## gaseous FeO, name: iron monoxide
B2GP-PLYP-D3(BJ)//ωB97X-D3(BJ) results
remark: this method's mean absolute error is over its lab check's limit; the double hybrid and the other functionals disagree
IE_ad: 7.89 eV

## gaseous PtS2, name: platinum disulfide
r2SCAN-D4//ωB97X-D3(BJ) results
remark: not checked against measurements; a ground state's spin is unsure
adiabatic ionization energy (rearranged cation): 9.80 eV

## gaseous AsCl(OtBu), name: (tert-butoxo)chloroarsenic
ωB97M-V//ωB97X-D3(BJ) results
remark: not checked against measurements
IE_ad: 7.41 eV

## gaseous BMe(PH3), name: methyl(phosphine)boron
ωB97M-V//ωB97X-D3(BJ) results
remark: not checked against measurements; a ground state's spin is unsure; a structure keeps a stray imaginary mode
adiabatic ionization energy (rearranged cation): 5.65 eV